Calculated properties

Cu2ScGaO4 [P-3m1] by DFT (r2SCAN) (remark: without LO-TO splitting) -> highest Γ-point phonon frequency 752 cm-1
Ba2V4Te3O18 [C2/c] by DFT (r2SCAN) (remark: without LO-TO splitting) -> highest Γ-point phonon frequency 972 cm-1
K2InP2S7 [C2/m] by r2SCAN+rVV10 (remark: without LO-TO splitting) -> highest Γ-point phonon frequency 633 cm-1
BaMgZnS3 [Cmcm] by DFT (r2SCAN) (remark: without LO-TO splitting) -> highest Γ-point phonon frequency 348 cm-1
CrSnF4 [C2/c] by r2SCAN+U (remark: has imaginary modes; without LO-TO splitting) -> highest Γ-point phonon frequency 428 cm-1
LiClO4·H2O [C2/c] by DFT (r2SCAN) (remark: without LO-TO splitting) -> highest Γ-point phonon frequency 3692 cm-1
ZrP2S7 [Fddd] by r2SCAN+rVV10 (remark: without LO-TO splitting) -> highest Γ-point phonon frequency 636 cm-1
Ni2In-type CaH2 [P63/mmc] by DFT (r2SCAN) (remark: has imaginary modes; without LO-TO splitting) -> highest Γ-point phonon frequency 1183 cm-1